Compound; Space group; Method; Result
Sr2CaSn5; Cmcm, No. 63; r2SCAN; "mean Bader charge (Sr) 1.33 e; mean Bader charge (Ca) 1.38 e; mean Bader charge (Sn) -0.81 e"
Zr2Zn3; P4/mbm, No. 127; r2SCAN; "mean Bader charge (Zr) 1.31 e; mean Bader charge (Zn) -0.87 e"